compound & space group & method & remark & E$_{form}$ [eV/atom] \\
\hline
Ti$_{2}$Nb$_{2}$CN$_{2}$ & No. 44 & r²SCAN+SOC & - & -1.2 \\
MnTl$_{2}$Cl$_{5}$Br & No. 107 & r²SCAN+rVV10 & - & -1.3 \\
AuMoTiHf & No. 99 & RPA@PBEsol & doubtful: it includes the strain energy of another functional's geometry & -0.3 \\
Al$_{2}$CuRh & No. 123 & optPBE-vdW & - & -0.6 \\
ZnAuLa$_{2}$Si$_{2}$ & No. 187 & SevenNet-0 (machine-learned potential) & - & -0.8 \\
ZnNb$_{2}$C & No. 194 & HSE06 & doubtful: it includes the strain energy of another functional's geometry & -0.5 \\
AlGa$_{2}$InO$_{6}$ & No. 148 & HSE06 & - & -2.1 \\
Rb$_{3}$BrI$_{2}$ & No. 164 & BLYP & - & -1.9 \\
BiAuF$_{4}$ & No. 141 & HSE06 & - & -1.7 \\
Ga$_{2}$InRuMg$_{2}$ & No. 12 & LDA & doubtful: it includes the strain energy of another functional's geometry & -0.2 \\
LaPtP & P-6m2 & HSE06 & - & -1.6 \\
CaLiP & No. 194 & PBEsol+D3 & - & -1.1 \\
BaMgLi2V2O8 & P-3 & SCAN+rVV10 & - & -3.0 \\
Rb2PbF2Cl2 & I4/mmm & r2SCAN & - & -2.3 \\
Zn$_{2}$LaSb & No. 123 & r²SCAN+SOC & - & -0.5 \\
PtHgF₆ & No. 148 & r2SCAN & - & -1.6 \\
NaBe4P3 & R-3m & r2SCAN & - & -0.4 \\
Mg4SnSSe4 & R3m & HSE06 & - & -1.2 \\
MoSbBi & I4/mmm & vdW-DF-cx & doubtful: it includes the strain energy of another functional's geometry & 0.1 \\
cadmium diphosphide (CdP$_{2}$) & No. 98 & HSE06 & doubtful: it includes the strain energy of another functional's geometry & -0.2 \\
ZrNbGe$_{2}$As$_{2}$ & No. 99 & HSE06 & - & -0.7 \\
Mn2PtNi9 & P-3m1 & PET-OMat-S (machine-learned potential) & - & -0.1 \\
K2LaBiS4 & P2/m & r2SCAN & - & -1.6 \\
ZnBaF$_{5}$ & No. 15 & PBEsol & - & -2.6 \\